| Crystal | Symmetry | Case | Theory | Remark | r2SCAN E_act for H₂S_ads dissociation [eV] | r2SCAN transition-state energy for H₂S dissociation [eV] | Final-state energy for H₂S dissociation onto adjacent sites (r2SCAN) [eV] |
|---|---|---|---|---|---|---|---|
| nickel germanide Ni₂Ge | P6₃/mmc, #194 | (112̄0) surface plane | r²SCAN | on (11−20), next to Ni | 0.07 | -0.54 | -1.84 |